Calculated properties

Calculations on electrons in LuBiO3 (R3c) with r2SCAN+SOC yield a thermoelectric power at 300 K and a carrier density of 1e+18 cm⁻³ of -558 μV K⁻¹, a thermoelectric power at 300 K and a carrier density of 1e+19 cm⁻³ of -361 μV K⁻¹, a thermoelectric power at 300 K and a carrier density of 1e+20 cm⁻³ of -177 μV K⁻¹ and a thermoelectric power at 300 K and a carrier density of 1e+21 cm⁻³ of -56 μV K⁻¹. Calculations on electrons in NdPdAs (P63/mmc) with r2SCAN+SOC (remark: The undoped crystal's own electrons and holes change the coefficient by 10 μV/K or more up to 10²¹ per cm³ at 300 K, up to 10²¹ at 600 K and up to 10²¹ at 900 K, and the second set's often at heavier doping and lower temperature too. Those values hang on the overlap, and on giving electrons and holes the same relaxation time. r2SCAN can close a real gap. In the DFT code and without spin-orbit coupling, HSE06 gives these bands no gap) yield a thermoelectric power at 300 K and a carrier density of 1e+18 cm⁻³ of -8 μV K⁻¹, a thermoelectric power at 300 K and a carrier density of 1e+19 cm⁻³ of -8 μV K⁻¹, a thermoelectric power at 300 K and a carrier density of 1e+20 cm⁻³ of -9 μV K⁻¹ and a thermoelectric power at 300 K and a carrier density of 1e+21 cm⁻³ of -19 μV K⁻¹. With HSE06+SOC, we obtain for p-type carriers in monoclinic CaHfO8P2 (#12) a thermoelectric power at 300 K and a carrier density of 1e+18 cm⁻³ of 759 μV K⁻¹, a thermoelectric power at 300 K and a carrier density of 1e+19 cm⁻³ of 560 μV K⁻¹, a thermoelectric power at 300 K and a carrier density of 1e+20 cm⁻³ of 362 μV K⁻¹ and a thermoelectric power at 300 K and a carrier density of 1e+21 cm⁻³ of 162 μV K⁻¹. With r2SCAN+SOC, we obtain for p-type carriers in gunningite (ZnSO4·H2O) a thermoelectric power at 300 K and a carrier density of 1e+18 cm⁻³ of 633 μV K⁻¹, a thermoelectric power at 300 K and a carrier density of 1e+19 cm⁻³ of 436 μV K⁻¹, a thermoelectric power at 300 K and a carrier density of 1e+20 cm⁻³ of 244 μV K⁻¹ and a thermoelectric power at 300 K and a carrier density of 1e+21 cm⁻³ of 91 μV K⁻¹. Calculations on electrons in the conduction band of rhombohedral AlPSeZn (#160) with HSE06+SOC yield a thermoelectric power at 300 K and a carrier density of 1e+18 cm⁻³ of -468 μV K⁻¹, a thermoelectric power at 300 K and a carrier density of 1e+19 cm⁻³ of -273 μV K⁻¹, a thermoelectric power at 300 K and a carrier density of 1e+20 cm⁻³ of -107 μV K⁻¹ and a thermoelectric power at 300 K and a carrier density of 1e+21 cm⁻³ of -34 μV K⁻¹. Calculations on p-type carriers in monoclinic As3Sr2Zn2 (#12) with r2SCAN+SOC (remark: The undoped crystal's own electrons and holes change the coefficient by 10 μV/K or more up to 10¹⁹ per cm³ at 600 K and up to 10¹⁹ at 900 K, and the second set's often at heavier doping and lower temperature too. Those values hang on the gap, and on giving electrons and holes the same relaxation time. r2SCAN usually makes a gap too narrow. HSE06 gives these bands a gap of 0.65 eV) yield a thermoelectric power at 300 K and a carrier density of 1e+18 cm⁻³ of 488 μV K⁻¹, a thermoelectric power at 300 K and a carrier density of 1e+19 cm⁻³ of 292 μV K⁻¹, a thermoelectric power at 300 K and a carrier density of 1e+20 cm⁻³ of 103 μV K⁻¹ and a thermoelectric power at 300 K and a carrier density of 1e+21 cm⁻³ of 3 μV K⁻¹. With r2SCAN+SOC, we obtain for electrons in the conduction band of monoclinic K4Na2O6Te (#14) a thermoelectric power at 300 K and a carrier density of 1e+18 cm⁻³ of -393 μV K⁻¹, a thermoelectric power at 300 K and a carrier density of 1e+19 cm⁻³ of -203 μV K⁻¹ and a thermoelectric power at 300 K and a carrier density of 1e+20 cm⁻³ of -63 μV K⁻¹. With r2SCAN+SOC, we obtain for electrons in the conduction band of monoclinic AlO4P (#4) a thermoelectric power at 300 K and a carrier density of 1e+18 cm⁻³ of -420 μV K⁻¹, a thermoelectric power at 300 K and a carrier density of 1e+19 cm⁻³ of -228 μV K⁻¹ and a thermoelectric power at 300 K and a carrier density of 1e+20 cm⁻³ of -76 μV K⁻¹.